Simulation summary

With r2SCAN+rVV10, we obtain for single Mo atom on bicrystalline freestanding monolayer h-BN, 21.8° tilt boundary, 5-7 ring structure with B-B bonds (binding site reached from above, in-plane periodic sheet, 96 atoms per cell excluding the adatom) (remark: the cell has a second, opposite boundary) an E_HOMO vs. vacuum level on the side with the atom of -4.32 eV and an absolute LUMO level on the vacuum scale, atom side of -2.49 eV. With r2SCAN+rVV10, we obtain for single In atom on freestanding pristine monolayer 1H-MoTe₂ (landing site, 63 atoms in the sheet supercell) an E_HOMO vs. vacuum level on the side with the atom of -3.75 eV and an absolute LUMO level on the vacuum scale, atom side of -3.59 eV. With r2SCAN+rVV10, we obtain for one Ru atom on free-standing monolayer 1H-MoSe2 with one Mo vacancy (where it lands, in a periodic sheet of 80 atoms) an E_HOMO vs. vacuum level on the side with the atom of -4.84 eV and an absolute LUMO level on the vacuum scale, atom side of -4.26 eV. With HSE06+rVV10 on r2SCAN+rVV10 geometries, we obtain for single Li atom on unsupported 1H-phase WSe₂ monolayer with one substitutional O at an upper-face Se site (binding site reached from above, in-plane periodic sheet, 81 atoms per cell excluding the adatom) (remark: the spin state depends on the k-mesh) an E_HOMO vs. vacuum level on the side with the atom of -3.56 eV and an absolute LUMO level on the vacuum scale, atom side of -3.29 eV. Calculations on isolated Mo atom on defective free-standing ML 1H-MoSe₂ (one V_Se, upper Se sublayer) (binding site reached from above, in-plane periodic sheet, 80 atoms per cell excluding the adatom) with r2SCAN+rVV10 yield an E_HOMO vs. vacuum level on the side with the atom of -5.01 eV and an absolute LUMO level on the vacuum scale, atom side of -4.40 eV. With HSE06+rVV10 on r2SCAN+rVV10 geometries, we obtain for one Li atom on a freestanding ML h-BN membrane with a tetra-vacancy (B site and its three nearest-neighbour sites empty) (landing site, 68 atoms in the sheet supercell) an E_HOMO vs. vacuum level on the side with the atom of -3.06 eV and an absolute LUMO level on the vacuum scale, atom side of -2.11 eV. Calculations on isolated scandium atom on a free-standing hexagonal BN monolayer with a divacancy (landing site, 70 atoms in the sheet supercell) with r2SCAN+rVV10 yield an E_HOMO vs. vacuum level on the side with the atom of -3.07 eV and an absolute LUMO level on the vacuum scale, atom side of -1.97 eV. Calculations on individual Ru atom on a free-standing 1H-MoS₂ membrane with a defect cut from its upper face by removing one Mo and three S atoms bonded to it (binding site reached from above, in-plane periodic sheet, 77 atoms per cell excluding the adatom) with r2SCAN+rVV10 yield an E_HOMO vs. vacuum level on the side with the atom of -5.78 eV and an absolute LUMO level on the vacuum scale, atom side of -5.29 eV. With HSE06+rVV10 on r2SCAN+rVV10 geometries, we obtain for single Al atom on freestanding 1H-MoTe₂ monolayer with an Te divacancy formed by removing the top and bottom Te atoms of one column (landing site, 61 atoms in the sheet supercell) an E_HOMO vs. vacuum level on the side with the atom of -5.14 eV and an absolute LUMO level on the vacuum scale, atom side of -4.20 eV. With r2SCAN+rVV10, we obtain for one In atom on free-standing pristine monolayer 1T-HfSe2 (where it lands, in a periodic sheet of 48 atoms) (remark: the spin state depends on the k-mesh) an E_HOMO vs. vacuum level on the side with the atom of -4.62 eV and an absolute LUMO level on the vacuum scale, atom side of -4.55 eV. With HSE06+rVV10 on r2SCAN+rVV10 geometries, we obtain for one Rh atom on free-standing monolayer 1T-ZrS2 with one S vacancy in the upper face (where it lands from above, in a periodic sheet of 47 atoms) an E_HOMO vs. vacuum level on the side with the atom of -5.77 eV and an absolute LUMO level on the vacuum scale, atom side of -5.03 eV. Calculations on single Mg atom on bicrystalline freestanding monolayer h-BN, 21.8° tilt boundary, 5-7 ring structure with N-N bonds (binding site reached from above, in-plane periodic sheet, 96 atoms per cell excluding the adatom) with r2SCAN+rVV10 (remark: the cell has a second, opposite boundary) yield an E_HOMO vs. vacuum level on the side with the atom of -4.82 eV and an absolute LUMO level on the vacuum scale, atom side of -2.08 eV.